Computed values

| formula | case | functional | remark | transition-state energy (relative to the separated reactants) [eV] | activation barrier (from the adsorbed state) [eV] |
|---|---|---|---|---|---|
| amorphous HfO2 with 6.7 OH per nm² | reaction O-[C3H9Si]* + HfCp(NMe2)3 → O-Hf(C5H5)(NMe2)2* + [C3H9Si]NMe2 (HfCp(NMe2)3 = (cyclopentadienyl)tris(dimethylamido)hafnium) at a full inhibitor layer of (dimethylamino)trimethylsilane (bound by SiMe3(NMe2) + H* → SiC3H9* + C2H7N; 2.5 per nm²), less one molecule per cell,, 1.19 nm² cell | ωB97M-V//r2SCAN+rVV10 | not checked against measurements; from a constrained structure, not a true saddle; one patch of a glass that a learned potential made; the true top may be higher | 0.54 | 1.82 |